First-principles data

When fluorite europium difluoride is calculated with rev-vdW-DF2, the ΔEf is -3.89 eV atom⁻¹. Experiment gives it a formation enthalpy of -1188 kJ/mol, or -4.104 eV/atom.
We ran BLYP on H-phase AlCTi2 and found that its ΔEf is -0.70 eV atom⁻¹.